{"formula": "the reaction Mo((CH3)3CN)2(N(CH3)2)2* → Mo((CH3)3CN)2(N(CH3)2)* + N(CH3)2* on Mo(110) precovered with 24.0 B per nm²", "case": "1.75 nm² cell", "xc": "rev-vdW-DF2", "remark": "the search may have missed a lower arrangement of the layer", "rigid-slab imaginary frequency at the first-order saddle point, given as a positive number [cm⁻¹]": 246, "net QTAIM charge on the adsorbate in the transition state [e]": -0.79, "ZPE correction to the forward barrier [eV]": -0.04}